Computed values

When Ba1 Bi1 O6 Sb1 in P312 is calculated with r2SCAN meta-GGA (remark: doubtful), the hole conductivity effective mass (directional harmonic mean) is 5.186 m_e. When Ba5 Bi2 O1 S1 in P4/mmm is calculated with HSE06 hybrid DFT, the formation energy is -1.7 eV atom⁻¹. We ran RPA@r²SCAN on Ge1 W3 in Pm-3n and found that its formation energy is 0.2 eV atom⁻¹. When 1T-SiTe2 in P-3m1 is calculated with r²SCAN+rVV10 (remark: without LO-TO splitting), the maximum zone-center phonon frequency (no LO-TO splitting) is 329 cm⁻¹. We ran GGA-PBEsol on MgZrZn2 in Amm2 and found that its Hill-averaged Poisson ratio is 0.283, its vL (polycrystal) is 4.918 km/s, its polycrystalline transverse sound velocity is 2.708 km/s and its Debye temperature ΘD from the average sound velocity is 345.5 K. When t-HfO₂ (+3% biaxial strain parallel to (110)) is calculated with r2SCAN meta-GGA, the strain energy is 23.88 meV atom⁻¹ and the avg. in-plane stress (+ = tension) is 11.20 GPa. When La1 Si1 Zn1 in I4₁md is calculated with GGA-PBEsol, the elastic stiffness constant C33 is 177.3 GPa, the elastic stiffness constant C44 is 62.01 GPa, the Hill-averaged Poisson ratio is 0.212, the vL (polycrystal) is 5.206 km/s, the polycrystalline transverse sound velocity is 3.148 km/s and the Debye temperature ΘD from the average sound velocity is 371.6 K. When Al1 Zr1 in P4/nmm is calculated with HSE06 hybrid DFT, the calculated bandgap is 0.0 eV. Measurements on Al1 Zr1 (Cmcm) find a band gap of 0 eV (metallic, no gap). We ran HSEsol on CsLiMnTe2 in I-4m2 (-0.8% biaxial strain in the (001) plane) (remark: not the ground state) and found that its calculated bandgap is 2.0 eV. We ran PET-OMAD-S (machine-learned potential) on LiTiPdAl in F-43m (remark: without LO-TO splitting) and found that its maximum zone-center phonon frequency (no LO-TO splitting) is 435 cm⁻¹. When cubic ZnO₂ is calculated with MACE-MPA-0 (machine-learned potential), the formation energy is -0.9 eV atom⁻¹. In experiments on it, the formation enthalpy is -300 kJ/mol. When Cd1 S3 Te1 Zn3 in P3m1 (-1.5% axial strain in the [1-100] direction) is calculated with r2SCAN meta-GGA, the frequency of the lowest Γ-point optical mode (negative values denote imaginary frequencies) is 38.84 cm⁻¹. When Ge1 Li1 Os1 Ta1 in F-43m is calculated with DFT-LDA, the atomic volume is 14 Å³ per atom. We ran PET-OMat-S (machine-learned potential) on Ge2 La1 Mg1 Pt1 in I-4m2 (remark: without LO-TO splitting) and found that its maximum zone-center phonon frequency (no LO-TO splitting) is 290 cm⁻¹. We ran BEEF-vdW on Al7 As2 P4 Sb1 in P1 and found that its hole conductivity effective mass (directional harmonic mean) is 0.327 m_e and its ΔH_mix relative to Al₇P₄Sb₃ (R3) and Al₇P₄As₃ (R3) is 5.575 meV atom⁻¹. We ran SCAN0 on ferroelectric LiTaO₃ (ε_biax = +1.6% in the (10-10) plane, all other strains zero) and found that its calculated minimum direct energy gap is 6.288 eV. Measurements on unstrained LiTaO3 (R3c) find a smallest direct gap of 4.9 eV (298 K). When Bi1 In3 O16 Ta4 in P1 is calculated with r2SCAN meta-GGA, the εs is 27. When Cu2GeS3 in Imm2 (-0.75% uniaxial strain along [010]) is calculated with r2SCAN meta-GGA, the DOS near EF (about ±0.2 eV) is 0.065 states/eV per atom, the strain energy is 0.370 meV atom⁻¹ and the σ (uniaxial, tension positive) is -0.852 GPa. We ran r2SCAN meta-GGA on CdLaLuSiO6 in R3 and found that its εs is 18. When Ir1 O3 in P6₃22 is calculated with HSE06 hybrid DFT, the atomic volume is 10 Å³ per atom. We ran r2SCAN meta-GGA on AlGaN2 in Pmc21 and found that its polycrystalline transverse sound velocity is 5.056 km/s and its Debye temperature ΘD from the average sound velocity is 753.7 K. When Ga1 Sc2 Ti1 in P4/mmm (in the unit cell of Sc₂HfGa) is calculated with HSE06 hybrid DFT, the DOS near EF (about ±0.2 eV) is 0.756 states/eV per atom and the average electron speed at the Fermi level is 3.842 10⁵ m/s. We ran DFT-LDA on Mo1 Nb1 S4 in Amm2 and found that its DOS near EF (about ±0.2 eV) is 0.518 states/eV per atom. When Al1 Ca1 Pd1 Si2 in I-4m2 (+1.2% biaxial strain parallel to (100)) is calculated with r2SCAN meta-GGA (remark: without LO-TO splitting), the maximum zone-center phonon frequency (no LO-TO splitting) is 421 cm⁻¹.